Computed values

cation-deficient wurtzite ZnO with 2.08% of cation sites vacant to compensate Al on 4.17% of cation sites, cell and ions relaxed to zero stress, single Zn₄₅Al₂O₄₈ SQS cell by r²SCAN+rVV10 => mean Z* of Zn normal to the c axis 2.07 e, mean BEC of Zn along c 2.13 e, mean Z* of Al normal to the c axis 2.61 e, mean BEC of Al along c 2.76 e, mean Z* of O normal to the c axis -2.05 e, mean BEC of O along c -2.11 e